compound & symmetry & case & method & remark & result \\
\hline
Sc3InAl2N6 & Cm & - & GGA-PBEsol & doubtful & hole effective mass (harmonic mean over directions) 0.649 m0 \\
GaB4N5 & R3m & (10-10)-plane biaxial strain: -1% & GGA-PBEsol & - & hole effective mass (harmonic mean over directions) 0.917 m0; E_strain 3.754 meV per atom; ⟨σ_∥⟩ (tension positive) -8.511 GPa \\
AlB2N3 & Imm2 & +2.25% shear, axes [010] and [001] & mBJ & - & hole effective mass (harmonic mean over directions) 0.808 m0 \\
RbLaAu4O8 & I-4 & (001)-plane biaxial strain: -3.6%, cell clamped out of plane & WC & doubtful & hole effective mass (harmonic mean over directions) 3.613 m0 \\
InGa5P6 & P3m1 & +5.4% shear, axes [1-100] and [11-20] & GGA-PBEsol & - & hole effective mass (harmonic mean over directions) 0.309 m0; E_strain 9.204 meV per atom; shear stress 2.604 GPa \\
Cd3HgZn2S6 & Cm & +1.2% axial strain in the [100] direction & r²SCAN & - & hole effective mass (harmonic mean over directions) 0.397 m0; E_strain 0.508 meV per atom; uniaxial stress (tension positive) 0.699 GPa \\
Pb2TeO5 & C2/c & - & GGA-PBE & - & hole effective mass (harmonic mean over directions) 1.391 m0 \\
In3GaP4 & R3m & - & GGA-PBEsol & - & hole effective mass (harmonic mean over directions) 0.135 m0 \\
Hf2GeSiO8 & I-4m2 & - & RPBE & - & hole effective mass (harmonic mean over directions) 2.682 m0 \\
Ga6AlP3As4 & R3m & (0001)-plane biaxial strain: -1% & GGA-PBEsol & - & hole effective mass (harmonic mean over directions) 0.175 m0; E_strain 2.561 meV per atom; ⟨σ_∥⟩ (tension positive) -1.806 GPa \\
CuP2 & P21/c & - & GGA-PBE & doubtful & hole effective mass (harmonic mean over directions) 0.412 m0 \\
Ca2Mg4PBi3 & P3m1 & - & r²SCAN & - & hole effective mass (harmonic mean over directions) 0.198 m0 \\
Al2PAs & R3m & -1% biaxial strain in the (0001) plane & GGA-PBE & - & hole effective mass (harmonic mean over directions) 0.312 m0; E_strain 2.304 meV per atom; ⟨σ_∥⟩ (tension positive) -1.686 GPa \\
manganite (HMnO2) & - & - & PBE+U & - & hole effective mass (harmonic mean over directions) 2.961 m0; max. atomic spin moment m_s 3.861 μ_B \\
CsSrI3 & Pm-3m & - & AM05 & doubtful & hole effective mass (harmonic mean over directions) 1.216 m0 \\
Pb4Sn2Ta2O13 & Imm2 & - & GGA-PBEsol & - & hole effective mass (harmonic mean over directions) 1.236 m0 \\